Simulation summary

RbK2LaCl6 (#146); r2SCAN; static dielectric constant 5.1
HgGa2SeTe3 (#1); PBEsol (remark: doubtful); static dielectric constant 15.4
K6Cu2IBr3 (C2); PBEsol; static dielectric constant 6.4
Mg4SiGeO8 (F-43m); r2SCAN+D3(BJ)-ATM; static dielectric constant 7.8
BeZn4S5 (I-4m2), +2.4% biaxial strain in the (001) plane, other dimensions held; r2SCAN; static dielectric constant 9.0
LiYPdSn (#216); PBEsol (remark: doubtful); static dielectric constant 26.5
CdCN2 (R-3m), +1.5% uniaxial strain along [11-20]; r2SCAN; static dielectric constant 11.2
K4AuCl3 (Pm-3m); PBEsol; static dielectric constant 5.9
InSiS3 (#12); r2SCAN+D3(BJ); static dielectric constant 10.1
LiInS2 (#166); PBEsol; static dielectric constant 22.5
Na3LuCl6 (R3); PBEsol; static dielectric constant 6.4
TlPbTeCl (R3m); PBEsol (remark: doubtful); static dielectric constant 34.1